Computed values

When Sr2PdSn3 in Fmmm is calculated with PBEsol+SOC, the density of states within about 0.4 eV of the Fermi level is 0.453 states/eV per atom.
When CaLa2Cu2O6 in I4/mmm, #139 is calculated with PBEsol, the lowest optical phonon at the zone centre (negative if imaginary) is 53.80 cm⁻¹.